First-principles data

## initially unpassivated, dimerized silicon (100) in the buckled p(2×2) structure, after adsorbing 5.1 fluorine atoms per nm², 1.18 nm² supercell
r²SCAN+rVV10 results
remark: from a provisional projection
average ICOHP of the F-Si bonds for added F coordinated to 1 Si: -8.12 eV
mean BO(F–Si) by ICOBI, added F bonded to 1 Si: 0.66

## CH* on Mo(110)
rev-vdW-DF2 results
net Bader charge of the adsorbate: -0.98 e
adsorption-induced work function shift Δφ for a surface area of 1.12 nm² per adsorbate: -0.09 eV
highest-frequency harmonic mode of the adsorbate: 2947 cm⁻¹

## bare Ru(0001), reaction [C5H6O2]H* + HfCp(NMe2)3 → [C5H6O2]Hf(C5H5)(NMe2)2* + HNMe2 (HfCp(NMe2)3 = (cyclopentadienyl)tris(dimethylamido)hafnium) at a full inhibitor layer of acetylacetone (enol) (bound by Hacac → C5H7O2* + ½ H2; 2.5 per nm²), less one molecule per cell,, 1.57 nm² cell, gas at 10 Pa
transition-state theory on r²SCAN+rVV10 results
remark: not checked against measurements; with estimated vibrations
Arrhenius Ea of the reaction from the adsorbed state at 250 °C: 0.10 eV
base-10 logarithm of the Arrhenius A factor for reaction from the adsorbed precursor state in s⁻¹ at 250 °C: 8.4
log10 of the first-order rate constant for reaction of the adsorbed species, in s⁻¹, at 250 °C: 7.4
common logarithm of the rate coefficient for the reverse process (per second) at 250 °C: 9.0
log10 of the reaction probability at 250 °C: -1.2

## bilayer α-In2Se3 with AcBbA BcCaB stacking (tetrahedral sides facing each other), -2% in-plane biaxial strain, sites labeled bottom to top, uppercase for anions and lowercase for cations
r²SCAN+rVV10 results
remark: not checked against measurements; a layer's own planes slip at some shifts, so it may keep its form only by symmetry
interlayer separation measured between the facing planes of atoms: 3.171 Å
potential step ΔV (upper minus lower vacuum): -6.0 mV
frequency of the shearing vibration between rigid layers: 11.1 cm⁻¹
rigid-layer breathing mode frequency: 20.7 cm⁻¹
V_top − V_bottom (mean electrostatic potential at each layer's atoms): -6.6 mV
areal density of electrons transferred from the bottom to the top layer: 0.38 ×10¹² cm⁻²

## amorphous InGaZnO4 of low density (4.75 g/cm³), O atom (bonded to 1 In, 2 Ga and 1 Zn at 1.84 to 2.35 Å), defect-free, quenched sample 6
LAK on r²SCAN geometries results
remark: such values missed their lab check; a learned potential made the glass
¹⁷O QCC (C_Q): -3.34 MHz

## amorphous Al2O3 with 7.2 OH/nm², reaction O-H* + MoCl5 → O-MoCl4* + HCl at a full inhibitor layer of acetylacetone (enol) (bound by Hacac + OH* → C5H7O2* + H2O; 3.6 per nm²), less one molecule per cell,, surface cell area 1.11 nm², p = 10 Pa
transition-state theory on r²SCAN+rVV10 results
remark: not checked against measurements; from a constrained structure, not a true saddle; one patch of a glass that a learned potential made; the slab has a lower form; the top may be a constrained point on the way into the layer; with estimated vibrations
Arrhenius Ea of the reaction from the adsorbed state at 400 °C: 0.41 eV
base-10 logarithm of the Arrhenius A factor for reaction from the adsorbed precursor state in s⁻¹ at 400 °C: 10.3
log10 of the first-order rate constant for reaction of the adsorbed species, in s⁻¹, at 400 °C: 7.3
log10 of the reaction probability at 400 °C: -4.8

## SiO2 on Ge(001), Si atom (bonded to 4 O at 1.61 to 1.63 Å; 4.7 Å into the amorphous SiO2 from the interface) in a stack
HSE06 hybrid DFT results
remark: one small model of the interface
Si IAO charge (ground state): 1.86 e

## clean TiN(100) surface, reaction [C2H5O]* + Mo(PhEt)2 → [C2H5O]Mo(PhEt)* + PhEt (Mo(PhEt)2 = bis(ethylbenzene)molybdenum) at a full inhibitor layer of ethanol (bound by EtOH → C2H5O* + ½ H2; 6.7 per nm²), less one molecule per cell,, surface cell area 1.78 nm²
rev-vdW-DF2//r²SCAN+rVV10 results
remark: not checked against measurements
reaction energy to the adsorbed products, relative to the separated reactants: 1.32 eV